{"formula": "Ni2Ga2Al", "sg": "P-3m1", "xc": "PET-OMat-S (machine-learned potential)", "E_f [eV atom⁻¹]": -0.48}
{"formula": "CuNb2Sb3", "sg": "P-4m2", "xc": "DFT-LDA", "E_f [eV atom⁻¹]": -0.17}
{"formula": "Hf3TaP4", "sg": "P3m1", "xc": "r2SCAN meta-GGA", "E_f [eV atom⁻¹]": -1.25}
{"formula": "Hf2O", "sg": "P42/mnm", "xc": "HSE06 hybrid DFT", "remark": "doubtful: it includes the strain energy of another functional's geometry", "E_f [eV atom⁻¹]": -1.70}
{"formula": "Nb3CuAu2Zn6", "sg": "Cmmm", "xc": "BEEF-vdW", "E_f [eV atom⁻¹]": -0.11}
{"formula": "AgCuCdSnSe2S2", "sg": "P1", "xc": "DFT (PBEsol)", "E_f [eV atom⁻¹]": -0.35}
{"formula": "SnSi5", "sg": "P3m1", "xc": "r2SCAN meta-GGA", "E_f [eV atom⁻¹]": 0.11}
{"formula": "KMgAs", "sg": "P4/nmm", "xc": "r2SCAN meta-GGA", "E_f [eV atom⁻¹]": -0.85}